r2SCAN+rVV10 in VASP gives a single Ge adatom on bare InAs(110) (remark: this method missed its lab check on barriers) a hopping diffusion barrier in the easiest direction of 0.478 eV.
r2SCAN ΔSCF on r2SCAN+rVV10 geometries predicts that a C atom (in a molecule with no bond to the surface; bonded to 2 H, O and C) of intact adsorbed SiMe3(OEt) on Si(100)-(2×1) with every dimer capped by one OH and one H, the OH groups aligned on one side of the row (surface concentration Γ = 0.85 nm⁻²) (remark: not checked against measurements; the surface is metastable, as it has a lower form) has a core-level C 1s binding-energy shift (relative to C bonded to 2 H, O and C in gaseous SiMe3(OEt)) of -0.24 eV, an initial-state part of the C 1s shift (relative to C bonded to 2 H, O and C in gaseous SiMe3(OEt)) of 0.99 eV and a final-state (screening) part of the C 1s shift (relative to C bonded to 2 H, O and C in gaseous SiMe3(OEt)) of -1.23 eV.
r2SCAN+rVV10 on rev-vdW-DF2 geometries predicts that an ordered monolayer of the amine C12H27N (R-NH2 → RNH2*, R = dodecyl) on bare TiC(100) surface (5.36 molecules per square nanometre, with 1 in the computational cell) (remark: this kind of calculation missed its lab check; such changes were mostly too negative) has a change in work function on coating of -2.63 eV.
ωB97M-V//r2SCAN+rVV10 gives the reaction Sn(C2H5)2* + 2 F* → Sn vacancy + SnF2(C2H5)2(g) at a top Sn atom (originally bonded to 6 F) on (001) SnF₄ (lateral cell area of 1.65 nm²) (remark: not checked against measurements; a state may be metastable) a desorption energy of the etch product of 3.46 eV.
HSE06 on r2SCAN+rVV10 geometries predicts that rock salt GaN with Be on 25% of the cation sites and Zr on 25% of the cation sites (stress-free, one quasi-random Ga24Be12Zr12N48 cell) (remark: not checked against measurements) has a highest filled level relative to the wurtzite phase's (aligned at the anions) of -0.07 eV and a lowest empty level relative to the wurtzite phase's (aligned at the anions) of -0.26 eV.
rev-vdW-DF2 gives the band of the antisymmetric C-H stretch of CH3 bonded to N (the higher in wavenumber of 2 such; one mode per cell) at the reacting site before the step N-Hf(NH2)(NEtMe)2* + NH3 → N-Hf(NH2)2(NEtMe)* + HNEtMe (earlier: Hf(NEtMe)4 binds at N-H and loses NEtMe as HNEtMe, then NH3 replaces the grafted group's NEtMe with NH2, releasing HNEtMe) on (0001) surface of β-Si₃N₄ bearing 6.0 NH₂ and 6.0 NH per square nanometer (lateral cell size 1.5 nm²) (remark: not checked against measurements) an infrared intensity (per cell, field normal to the surface) of 0.1 km/mol.
PBEsol on HSE06 geometries gives F on O's site next to Zn on In's site in bixbyite In2O3 [Ia-3] (charge +1, spin 1/2, on the In site with 6 O at a mean 2.19 Å, about C1 symmetry, nucleus: F with 3 In at 2.18 to 2.35 Å, part of the defect, 3.65 Å from the atom with the most spin) (remark: in a test radical the isotropic part was over 25% off the all-electron value) an isotropic ¹⁹F hyperfine coupling a of -6.34 MHz and an axial ¹⁹F hyperfine coupling b (A∥ = a + 2b) of -0.37 MHz.
DFT-LDA predicts that polar orthorhombic (Pca21) ZrO₂ with N on 3.12% of the anion sites and compensating vacancies on 1.56% of the O sites (lattice-matched to the (001) plane of the polar phase at -2% biaxial strain, in its own lowest-energy orientation, Zr₃₂O₆₁N₂ supercell) (remark: not checked against measurements) has an energy relative to the polar Pca21 film of -26.9 meV per formula unit.
r²SCAN gives Cl trapped at a vacancy of Mo in MoSi2 [I4/mmm] (Cl next to 5 Si) a vibrational energy ħω of Cl in the fixed host (lowest of three modes) of 27 meV, a vibrational energy ħω of Cl in the fixed host (middle of three modes) of 27 meV and a vibrational energy ħω of Cl in the fixed host (highest of three modes) of 49 meV.
LAK on r2SCAN geometries predicts that a Ga atom (bonded to 4 O and 1 H; to 4 O without the defect; 1.78 Å from the defect) at an O vacancy with one H 3.1 Å away (charge -1; as H on metal; the missing O was bonded to 2 Ga and 1 Zn; the metals nearest to the vacant site are In at 1.8 Å, Zn at 2.1 Å, Ga at 2.7 Å, In at 3.0 Å and Ga at 3.1 Å) in non-crystalline In–Ga–Zn oxide with [In]:[Ga]:[Zn] = 1:1:2 (remark: such values missed their lab check; a learned potential made the glass; it may ionize in a larger cell; metals trap two of the electrons, and in HSE06 such forms are almost never as stable as charge +1) has a quadrupole coupling C_Q of ⁷¹Ga of 22.5 MHz.
r²SCAN predicts that heavily doped InGaZnO₄ (R3m) in which 1.4×10²¹ germanium atoms per cm³ replace 11.1% of the zinc atoms (periodically doped crystal, Ga and Zn segregated by layer, neutral dopants in a C_s configuration, cell held at the pristine r2SCAN size and shape, no spin-orbit interaction) (remark: the same calculation in HSE06 missed its lab check) has a calculated change in the band gap (undoped host with as many electrons in jellium) of -0.001 eV, a rise of the absorption edge (undoped host with as many electrons in jellium) of 1.893 eV, an optical effective mass (undoped host with as many electrons in jellium) of 0.633 m_e and a unscreened plasma energy (undoped host with as many electrons in jellium) of 2.44 eV.
rev-vdW-DF2 predicts that the reaction CO* → C* + O* on Al/Co-terminated CoAl(110) precovered with 6.6 AlCl per nm² (simulation cell of 0.91 nm² in the surface plane) has a C-O distance in the transition state (breaking bond) of 1.78 Å, a magnitude of the transition state's imaginary frequency (rigid slab) of 429 cm-1, a net Bader charge on the adsorbate in the transition state of -2.21 e and a zero-point correction to the forward barrier of -0.06 eV.
HISS gives C at an interstitial site near the interface between (0001)-oriented 4H-SiC and its Al₂O₃ overlayer (3.1 Å into a-Al₂O₃ from interface 1 (Si-face 4H-SiC(0001)/Al₂O₃), coordinated by 1 Al and 2 O in charge state +2, by 4 Al in charge state -4) (remark: one site in one model; a metastable level in HSE06; its depth differs with its charge; the same calculation in HSE06 missed its lab check) a transition level above valence band of 4H-SiC (+2/+1) of 1.35 eV and a transition level above valence band of 4H-SiC (+1/0) of 1.34 eV.
optB88-vdW//rev-vdW-DF2 gives H2 adsorbed on Rh(211) precovered with 2.2 (MeCp) per nm² (1.78 nm² cell) (remark: the same calculation in rev-vdW-DF2 missed its lab check on clean surfaces; an adsorbed state may be short-lived; it may split as it lands) an adsorption energy (negative if bound) of -0.35 eV.
harmonic transition-state theory on r2SCAN+rVV10//rev-vdW-DF2 predicts that BH₃(ads) → BH₂(ads) + H(ads) on Ir(111) at a Cl precoverage of 7.8 nm⁻² (simulation cell of 1.03 nm² in the surface plane) (remark: the same calculation in rev-vdW-DF2 missed its lab check on clean surfaces' barriers; the layer rearranges into a higher form than its reference, and a lower one may exist; an adsorbed state may be short-lived; the search may have missed a lower arrangement of the layer; the saddle is mainly another motion than the bond's breaking; further bonds break past the saddle) has a log10 of the backward rate constant in s⁻¹ (300 °C, per site at unit coverages) of 13.0.
PBEsol ΔSCF on r2SCAN+rVV10 geometries gives a surface Hf atom (bonded to 5 O and H, and to C of the adsorbate; 0.8 Å below the adsorbate-free surface's top heavy atom) beside intact adsorbed AlEt3 on clean (001)-oriented monoclinic HfO₂ surface (surface concentration Γ = 0.95 nm⁻²) (remark: its lab check passed, but had no case like this; the surface is metastable, as it has a lower form; its calibration, in a metal, may not carry over; at best metastable, as a reacted form is lower; less sure for a transition metal in a compound) a core-level Hf 4f7/2 binding energy (from the vacuum level of the adsorbate-free surface, calibrated to one measured line) of 21.81 eV.
r2SCAN+rVV10 gives the band of the umbrella of CH3 bonded to three Mo (one mode per cell) at the reacting site after the step Pt(MeCp)Me3 → Pt(MeCp)Me2* + Me* on uncovered (110) face of molybdenum (lateral cell size 1.1 nm²) (remark: not checked against measurements; other bonds also changed, which the equation doesn't show; the product may have lower forms) an infrared intensity (per cell, field normal to the surface) of 5.2 km/mol.
r2SCAN on HSE06 geometries gives the Ir interstitial (Irᵢ) in GaN (charge +2, spin 1/2, about Cs symmetry, nucleus: Ga with 4 N at 1.95 to 1.97 Å, 3.64 Å from the atom with the most spin) (remark: this charge is never the stable one) a quadrupole coupling eQVzz/h of ⁶⁹Ga of -6.77 MHz and a net spin on the atom (in its Voronoi cell) of 0.000 electrons.
GGA-PBEsol gives IrAl(110) / SiO₂(0001) α-quartz (O-terminated) coincidence interface containing interstitial N (one solute atom per 1.27 nm², with SiO₂ strained 1.4% and -0.6% to fit a 10:6 surface-cell match at 0° rotation) (remark: the same calculation in r2SCAN missed its lab check; an idealized interface, with no sites tried inside the SiO2; the partner has distorted; the conductor would break within itself first; the fracture surfaces are metastable; the bare oxygen-rich face may have a lower form) a Rice-Wang change in the work of separation per solute atom (negative if embrittling) (solute on the IrAl fracture surface) of -0.72 eV.
r²SCAN gives an O atom (bonded to 2 In and 2 Ga; 3.36 Å from the defect) at interstitial H (charge -1; as H on metal; nearest metals Ga at 1.5 Å, In at 2.3 Å, Ga at 2.3 Å, Ga at 3.5 Å and Ga at 3.5 Å) in amorphous In-Ga oxide (In:Ga = 1:5) (remark: such values missed their lab check; a learned potential made the glass; usually not the lowest form at this charge; includes a lasting rearrangement of the glass) a quadrupole coupling C_Q of ¹⁷O of 2.33 MHz and a field-gradient asymmetry η of 0.69.
r²SCAN gives Pt incorporated on the In sublattice (Pt_{In}) in InP (most stable geometry for each charge state) (remark: the spin is unsure) a relaxation volume (charge 0) of -13.5 Å³, a slope of the formation energy with tensile biaxial strain in the (001) plane (charge 0) of 52 meV/% and a slope of the formation energy with tensile strain under uniaxial stress along [110] (charge 0) of 26 meV/%.
HSE06 on r2SCAN geometries gives an O atom (bonded to 2 In and 1 Ga; 3.08 Å from the defect) at an O vacancy holding one H (charge -1; as H on metal; the missing O was bonded to 4 In; nearest metals In at 1.9 Å, In at 2.1 Å, In at 2.4 Å, In at 2.9 Å and Ga at 3.5 Å) in amorphous In-Ga-Zn oxide (In:Ga:Zn = 3:2:1) (remark: such values missed their lab check; a learned potential made the glass; it may ionize in a larger cell; metals trap two of the electrons, and in HSE06 such forms are almost never as stable as charge +1) a quadrupole coupling C_Q of ¹⁷O of 5.32 MHz.
GGA-PBEsol predicts that rhodium atoms randomly occupying tantalum lattice sites in Ta [Im3̄m, no. 229] (defect-to-lattice-site ratio 12.0:100) has a typical distance from Rh to the nearest Rh of 3.06 Å, a typical distance from Rh to the nearest Ta of 2.73 Å and a typical distance from Ta to the nearest Ta of 2.78 Å.
r2SCAN+rVV10 predicts that a bilayer of GaSe-type GaInS2 (S-In-Ga-S from the bottom) on PtSe2 sliding from AbC AbbA to AbC BccB stacking (sites lettered from the bottom, anions in capitals, strained to a common lattice) (remark: not checked against measurements; the shear stress is rough) has a peak interlayer shear stress (out of AbC BccB stacking) of 315 MPa.
TASK gives V_P near the interface of pseudomorphic In₀.₅Ga₀.₅P on GaAs(001) (6.3 Å into In₀.₅Ga₀.₅P from interface no. 1, site having 2 Ga and 2 In atoms as bonding partners) (remark: one site in one model; a metastable level in HSE06; the same calculation in HSE06 missed its lab check) a transition level above valence band of GaAs (+1/0) of 0.72 eV, a transition level above valence band of GaAs (0/-1) of 0.78 eV and a transition level above valence band of GaAs (-1/-2) of 1.32 eV.
DLPNO-CCSD(T)/CBS//B3LYP-D4 plus ωB97M-V/SMD solvation gives aqueous cleavage of the Si-P bond in SiF₃-PH₂ (cluster model of phosphorus-doped silicon) by HF₂⁻ (explicit solvation by 3 further H2O, 1 mol dm⁻³ etchant, by an associative mechanism) (remark: this method missed its lab check) a Gibbs energy of the reactant complex relative to the separated reactants (25 °C) of 36.7 kJ/mol, a Gibbs energy of the first intermediate relative to the separated reactants (adduct, 25 °C) of -13.6 kJ/mol, a Gibbs energy of the second transition state relative to the separated reactants (Si-F forms and H transfer, 25 °C) of 13.7 kJ/mol, a Gibbs energy of the second intermediate relative to the separated reactants (adduct, 25 °C) of -1.8 kJ/mol, a Gibbs energy of the third transition state relative to the separated reactants (2 H transfers, 25 °C) of 6.5 kJ/mol and a Gibbs energy of the third intermediate relative to the separated reactants (adduct, 25 °C) of -95.4 kJ/mol.
r2SCAN+rVV10 predicts that zinc-blende-type Zn₀.₆₇Mg₀.₃₃O alloyed with Al, with cation-site fractions of 12.5% Al and 6.25% compensating vacancies (unstressed, disorder represented by a single Zn₂₃Mg₁₆Al₆O₄₈ quasirandom cell) (remark: not checked against measurements) has an energy relative to the wurtzite phase of 47.1 meV per formula unit.
r²SCAN predicts that a Ga atom (with a share of the trapped electrons; neighbours O at 1.93, 1.96 and 2.03 Å; nearest metal Zn at 2.43 Å; 2.77 Å from the defect) at interstitial H (charge -1; as a hydroxyl; nearest metals Zn at 2.4 Å, Zn at 2.6 Å, Zn at 2.7 Å, Zn at 2.7 Å and Zn at 2.7 Å) in gallium zinc oxide (amorphous, 1 Ga per 5 Zn) (remark: not checked against measurements; a learned potential made the glass; metals trap two of the electrons, and in HSE06 such forms are almost never as stable as charge +1; includes a lasting rearrangement of the glass; without the cell's charged background, about 0.2 eV higher per unit of positive charge; with the core hole its sign may differ) has an initial-state Ga 1s binding-energy shift (relative to its element's mean in the defect-free film) of 0.10 eV and an initial-state Ga 1s binding-energy shift (relative to the same atom without the defect) of 0.01 eV.
r2SCAN ΔSCF on r2SCAN+rVV10 geometries predicts that a Cl atom (in Cl3W; bonded to W; one of 3 alike) of the adsorbed product of the step WCl4* → WCl3* + Cl* (earlier: WCl5 dissociates at its bond to Cl) on bare Cu(111) (coverage 1.14 per nm²) (remark: its lab check passed, but had no case like this; the product may have lower forms) has a core-level Cl 2p3/2 binding energy (from the Fermi level, calibrated to one measured line) of 198.66 eV.
binary-encounter-Bethe (BEB) theory on G0W0 levels//ωB97X-D3(BJ) gives gaseous Mo(NtBu)2Br (name: bromobis(tert-butylimido)molybdenum) (remark: not checked against measurements) a peak total electron-impact ionization cross section of 37.4 Å² and an electron energy at the peak of the ionization cross section of 71 eV.
r2SCAN+rVV10 predicts that O₂ adsorbed on the clean m-WO₃(001) surface (molecular adsorption, coverage 0.92 nm⁻²) has a shortest bond from adsorbate O to surface W of 2.72 Å and a largest change in O-O bond length on adsorption of 0.000 Å.
PBEsol on r2SCAN+rVV10 geometries predicts that Nb-doped KTaO₃ perovskite (1 Nb replacing Ta per 8 f.u.) (fully optimized at 0 GPa, space group R3m, pseudocubic axes chosen so that a ≤ b ≤ c) (remark: not checked against measurements) has a mean Born effective charge of K along a of 1.15 e, a mean Born effective charge of K along b of 1.15 e, a mean Born effective charge of K along c of 1.15 e, a mean Born effective charge of Ta along a of 8.78 e, a mean Born effective charge of Ta along b of 8.78 e and a mean Born effective charge of Ta along c of 8.78 e.